Calculated properties

[HSE06] 4H-SiC, Au on the Si site, 4H polytype, charge 0, spin 3/2, on the hexagonal site of Si, about C3v symmetry, nucleus: Si with 4 C at 1.86 to 1.88 Å, 3.11 Å from the atom with the most spin, mean of 3 alike (remark: the isotropic part lacks core polarization): principal ²⁹Si hyperfine value (smallest in size) = 2.72 MHz, principal ²⁹Si hyperfine value (middle in size) = 3.43 MHz, principal ²⁹Si hyperfine value (largest in size) = 3.56 MHz
[HSE06] Si-I, complex formed by a Bi substitutional and a Te substitutional, charge 0, spin 1/2, about C3v symmetry, nucleus: Si with 4 Si at 2.35 to 2.36 Å, 5.72 Å from the atom with the most spin, mean of 6 alike (remark: probably depends on the cell's size; the isotropic part lacks core polarization): principal ²⁹Si hyperfine value (smallest in size) = -21.2 MHz, principal ²⁹Si hyperfine value (middle in size) = -21.2 MHz, principal ²⁹Si hyperfine value (largest in size) = -22.2 MHz